Simulation summary

Task: estimate the PBEsol result for ordered Au₂Sb₀.₇₅As₀.₂₅ [P4mm].
Answer: density of states within about 0.4 eV of the Fermi energy 0.423 states/eV per atom

Task: estimate the PBEsol result for Bi-IV [Cmce].
Answer: density of states within about 0.4 eV of the Fermi energy 0.546 states/eV per atom

Q: What does PBE give for LiNbO2 [P-3m1]?
A: The density of states within about 0.4 eV of the Fermi energy is 0.301 states/eV per atom.

Q: What does PBE give for Ta₂WCo₉ [R3m]?
A: The density of states within about 0.4 eV of the Fermi energy is 0.939 states/eV per atom.

Task: estimate the rVV10 result for cubic antiperovskite Cu₃AgN (remark: doubtful).
Answer: density of states within about 0.4 eV of the Fermi energy 0.319 states/eV per atom

Task: estimate the PBE result for ZrTa₂C₃ [C2/m].
Answer: density of states within about 0.4 eV of the Fermi energy 0.288 states/eV per atom and energy difference ΔE with respect to the Immm ordered configuration -9.152 meV per atom

Q: What does r2SCAN give for NaMo3O9 [P6/mmm]?
A: The density of states within about 0.4 eV of the Fermi energy is 0.144 states/eV per atom.

Task: estimate the r2SCAN result for HfWO₄ [Pc] (uniaxial [001] strain of +2%).
Answer: density of states within about 0.4 eV of the Fermi energy 0.331 states/eV per atom

Q: What does LAK give for skutterudite LaOs₄As₁₂?
A: The density of states within about 0.4 eV of the Fermi energy is 0.294 states/eV per atom.

Q: What does PBEsol give for ordered Hf₂.₅Zr₂.₅Pt₃ [Amm2] (+1.5% equibiaxial strain in (001))?
A: The density of states within about 0.4 eV of the Fermi energy is 0.980 states/eV per atom, the energy relative to the unstrained structure is 5.883 meV per atom and the mean biaxial stress (tension positive) is 3.350 GPa.

Task: estimate the r2SCAN result for Au₆In₄SnBi [C2/m].
Answer: density of states within about 0.4 eV of the Fermi energy 0.375 states/eV per atom

Q: What does PBE give for Hf5Si3 [P63/mcm]?
A: The density of states within about 0.4 eV of the Fermi energy is 0.497 states/eV per atom.

Task: estimate the PBE result for GdFeO3-type BiNiO₃.
Answer: density of states within about 0.4 eV of the Fermi energy 0.456 states/eV per atom

Q: What does PBE give for ordered PdNiGe₀.₇₅Si₁.₂₅ [Pm]?
A: The density of states within about 0.4 eV of the Fermi energy is 0.282 states/eV per atom.

Q: What does PBEsol give for Rb₄Au₇Sn₂ [R-3m]?
A: The density of states within about 0.4 eV of the Fermi energy is 0.252 states/eV per atom.

Q: What does r2SCAN give for Hf₃NbO₈ [Amm2] (remark: doubtful)?
A: The density of states within about 0.4 eV of the Fermi energy is 0.300 states/eV per atom.